Crystal	Space group	System	Theory	Remark	Result	lab value
hexagonal KS	P63/mmc	-	r²SCAN+D3(BJ)	-	ε∞ (isotropic average) 3.190; mean long-wavelength refractive index 1.786	-
monoclinic Ba2Cu2Cd2S5	C2/m	uniaxial strain ε = -2% along [001]	DFT-PBEsol	doubtful	ε∞ (isotropic average) 7.409; mean long-wavelength refractive index 2.722	-
ZnCdS2	P-4m2	-	r²SCAN+D4	-	ε∞ (isotropic average) 5.497; mean long-wavelength refractive index 2.345	-
monoclinic Cs2KInBr4	P2/m	-	DFT (LDA)	-	ε∞ (isotropic average) 3.176; mean long-wavelength refractive index 1.782	-
BeAl2SiAs4	I-42m	-	DFT-PBEsol	doubtful	ε∞ (isotropic average) 10.31; mean long-wavelength refractive index 3.212	-
zinc-blende BP	F-43m	-	r²SCAN+D3(BJ)-ATM	-	ε∞ (isotropic average) 8.737; mean long-wavelength refractive index 2.956; optical anisotropy Δn (ne − no) 0.000	electronic permittivity = 8.6 (zincblende), refractive index = 3
orthorhombic HfSi2GeO8	Cmm2	under 4.5 GPa	DFT-PBEsol	-	ε∞ (isotropic average) 4.198; mean long-wavelength refractive index 2.049	-
Y4Te3SeS3	C2	-	DFT-PBEsol	-	ε∞ (isotropic average) 9.193; mean long-wavelength refractive index 3.032	-
Cd2BeZnS3Se	Pm	-	DFT-PBEsol	doubtful	ε∞ (isotropic average) 6.400; mean long-wavelength refractive index 2.530	-
monoclinic LaCS	C2/m	-	r²SCAN+D3(BJ)	-	ε∞ (isotropic average) 5.867; mean long-wavelength refractive index 2.422	-
triclinic In4SiGe3O14	P1	-	DFT-PBEsol	-	ε∞ (isotropic average) 3.921; mean long-wavelength refractive index 1.980	-
trigonal CaCu2Se2	P-3m1	-	DFT-PBEsol	doubtful	ε∞ (isotropic average) 10.28; mean long-wavelength refractive index 3.206	-
rhombohedral TeSeO6	R-3	uniaxial strain ε = +1.2% along [0001]	AM05	doubtful	ε∞ (isotropic average) 6.096; mean long-wavelength refractive index 2.469	-
orthorhombic CsRbHgGeSe4	I222	-	DFT-PBEsol	-	ε∞ (isotropic average) 5.999; mean long-wavelength refractive index 2.449	-
KNaLiAlH6	F-43m	-	DFT (LDA)	-	ε∞ (isotropic average) 3.814; mean long-wavelength refractive index 1.953; optical anisotropy Δn (ne − no) 0.000	-
tetragonal Mg2CdZnSe4	P-42m	constrained to the Mg2CdZnS4 lattice	PBEsol+U	-	ε∞ (isotropic average) 5.883; mean long-wavelength refractive index 2.425; optical anisotropy Δn (ne − no) -0.027	-
trigonal BaAg2S2	P-3m1	-	DFT-r2SCAN	-	ε∞ (isotropic average) 6.416; mean long-wavelength refractive index 2.533	-
YPdP	F-43m	-	DFT-PBEsol	doubtful	ε∞ (isotropic average) 16.23; mean long-wavelength refractive index 4.029	-
trigonal SrNiSeO6	P312	-	SG4	doubtful	ε∞ (isotropic average) 5.902; mean long-wavelength refractive index 2.429	-
tetragonal CaMgW2O8	I-4	-	DFT-PBEsol	-	ε∞ (isotropic average) 4.173; mean long-wavelength refractive index 2.043; optical anisotropy Δn (ne − no) 0.031	-
cubic FrRbLuInI6	F-43m	-	DFT-PBEsol	-	ε∞ (isotropic average) 4.408; mean long-wavelength refractive index 2.099; optical anisotropy Δn (ne − no) 0.000	-
cubic SiC2N4	Pn-3m	-	HLE16	-	ε∞ (isotropic average) 2.329; mean long-wavelength refractive index 1.526; optical anisotropy Δn (ne − no) 0.000	-
KZn2BO3Br2	R32	-	DFT-r2SCAN	-	ε∞ (isotropic average) 2.558; mean long-wavelength refractive index 1.599; optical anisotropy Δn (ne − no) 0.037	-
rhombohedral CdLa2SiO6	R-3	-	EV93	-	ε∞ (isotropic average) 4.736; mean long-wavelength refractive index 2.176; optical anisotropy Δn (ne − no) -0.071	-